Q: What does r²SCAN give for orthorhombic AgZn2Al3 (Cmc21, #36) (remark: metallic, and in good metals electrons carry most of the heat)?
A: The K/μ is 2.00, the P-wave velocity VP is 5.14 km s⁻¹, the shear-wave speed cs is 2.82 km s⁻¹, the mean sound velocity vm is 3.14 km s⁻¹, the T_Debye is 364 K and the minimum lattice thermal conductivity κ_min is 0.91 W m⁻¹ K⁻¹.

Task: estimate the r2SCAN+U result for monoclinic ZnNiGaO4 (C2/c, #15).
Answer: K/μ 2.44, P-wave velocity VP 6.98 km s⁻¹, shear-wave speed cs 3.59 km s⁻¹, mean sound velocity vm 4.03 km s⁻¹, T_Debye 555 K and minimum lattice thermal conductivity κ_min 1.7 W m⁻¹ K⁻¹

Task: estimate the r2SCAN+rVV10 result for orthorhombic La4C2Cl5 (Immm, #71) (remark: metallic, and in good metals electrons carry most of the heat).
Answer: K/μ 1.81, P-wave velocity VP 4.15 km s⁻¹, shear-wave speed cs 2.34 km s⁻¹, mean sound velocity vm 2.60 km s⁻¹, T_Debye 267 K and minimum lattice thermal conductivity κ_min 0.58 W m⁻¹ K⁻¹

Task: estimate the r²SCAN result for monoclinic Sr2Ag3Sn2 (C2/m, #12) (remark: metallic, and in good metals electrons carry most of the heat).
Answer: K/μ 1.77, P-wave velocity VP 3.39 km s⁻¹, shear-wave speed cs 1.92 km s⁻¹, mean sound velocity vm 2.14 km s⁻¹, T_Debye 214 K and minimum lattice thermal conductivity κ_min 0.46 W m⁻¹ K⁻¹

Task: estimate the r²SCAN result for tetragonal Mg12PtIn3 (P4/mmm, #123) (remark: metallic, and in good metals electrons carry most of the heat).
Answer: K/μ 2.22, P-wave velocity VP 4.42 km s⁻¹, shear-wave speed cs 2.35 km s⁻¹, mean sound velocity vm 2.62 km s⁻¹, T_Debye 283 K and minimum lattice thermal conductivity κ_min 0.67 W m⁻¹ K⁻¹

Q: What does r²SCAN give for monoclinic MgPd3Ag (C2/c, #15) (remark: metallic, and in good metals electrons carry most of the heat)?
A: The K/μ is 3.03, the P-wave velocity VP is 4.49 km s⁻¹, the shear-wave speed cs is 2.15 km s⁻¹, the mean sound velocity vm is 2.42 km s⁻¹, the T_Debye is 288 K and the minimum lattice thermal conductivity κ_min is 0.78 W m⁻¹ K⁻¹.

Task: estimate the r²SCAN result for cubic ScBe13 (Fm-3c, #226) (remark: metallic, and in good metals electrons carry most of the heat).
Answer: K/μ 0.91, P-wave velocity VP 11.5 km s⁻¹, shear-wave speed cs 7.70 km s⁻¹, mean sound velocity vm 8.42 km s⁻¹, T_Debye 1204 K and minimum lattice thermal conductivity κ_min 3.5 W m⁻¹ K⁻¹

Task: estimate the r2SCAN+rVV10 result for monoclinic ordered La2BiSb0.5As0.5 (P2/m, #10) (remark: metallic, and in good metals electrons carry most of the heat).
Answer: K/μ 1.71, P-wave velocity VP 3.81 km s⁻¹, shear-wave speed cs 2.18 km s⁻¹, mean sound velocity vm 2.43 km s⁻¹, T_Debye 223 K and minimum lattice thermal conductivity κ_min 0.43 W m⁻¹ K⁻¹

Q: What does r2SCAN+U give for SrLaNiRuO6 (Pc)?
A: The K/μ is 2.26, the P-wave velocity VP is 6.23 km s⁻¹, the shear-wave speed cs is 3.29 km s⁻¹, the mean sound velocity vm is 3.68 km s⁻¹, the T_Debye is 476 K and the minimum lattice thermal conductivity κ_min is 1.3 W m⁻¹ K⁻¹.

Task: estimate the r²SCAN result for cubic LaAg4In (F-43m, #216).
Answer: K/μ 2.45, P-wave velocity VP 3.78 km s⁻¹, shear-wave speed cs 1.94 km s⁻¹, mean sound velocity vm 2.17 km s⁻¹, T_Debye 234 K and minimum lattice thermal conductivity κ_min 0.56 W m⁻¹ K⁻¹

Task: estimate the r²SCAN result for PdAuSe4 (P2/m) (remark: metallic, and in good metals electrons carry most of the heat).
Answer: K/μ 1.74, P-wave velocity VP 2.90 km s⁻¹, shear-wave speed cs 1.65 km s⁻¹, mean sound velocity vm 1.84 km s⁻¹, T_Debye 193 K and minimum lattice thermal conductivity κ_min 0.43 W m⁻¹ K⁻¹

Task: estimate the r²SCAN result for Y2IrPtIn4 (Amm2) (remark: metallic, and in good metals electrons carry most of the heat).
Answer: K/μ 2.66, P-wave velocity VP 3.98 km s⁻¹, shear-wave speed cs 1.99 km s⁻¹, mean sound velocity vm 2.23 km s⁻¹, T_Debye 237 K and minimum lattice thermal conductivity κ_min 0.56 W m⁻¹ K⁻¹

Task: estimate the r²SCAN result for tetragonal AgZn6Al (P4/mmm, #123) (remark: metallic, and in good metals electrons carry most of the heat).
Answer: K/μ 3.32, P-wave velocity VP 4.18 km s⁻¹, shear-wave speed cs 1.94 km s⁻¹, mean sound velocity vm 2.18 km s⁻¹, T_Debye 264 K and minimum lattice thermal conductivity κ_min 0.74 W m⁻¹ K⁻¹

Q: What does r²SCAN give for tetragonal BaCa2Al (P4mm, #99) (remark: metallic, and in good metals electrons carry most of the heat)?
A: The K/μ is 1.71, the P-wave velocity VP is 3.69 km s⁻¹, the shear-wave speed cs is 2.11 km s⁻¹, the mean sound velocity vm is 2.35 km s⁻¹, the T_Debye is 206 K and the minimum lattice thermal conductivity κ_min is 0.38 W m⁻¹ K⁻¹.

Task: estimate the r²SCAN result for tetragonal Mg4Au5Al (P4/mmm, #123) (remark: metallic, and in good metals electrons carry most of the heat).
Answer: K/μ 3.01, P-wave velocity VP 3.66 km s⁻¹, shear-wave speed cs 1.76 km s⁻¹, mean sound velocity vm 1.97 km s⁻¹, T_Debye 228 K and minimum lattice thermal conductivity κ_min 0.60 W m⁻¹ K⁻¹

Q: What does r2SCAN+rVV10 give for C7H9BrClNO4 (P-1)?
A: The K/μ is 2.41, the P-wave velocity VP is 3.24 km s⁻¹, the shear-wave speed cs is 1.67 km s⁻¹, the mean sound velocity vm is 1.87 km s⁻¹, the T_Debye is 254 K and the minimum lattice thermal conductivity κ_min is 0.76 W m⁻¹ K⁻¹.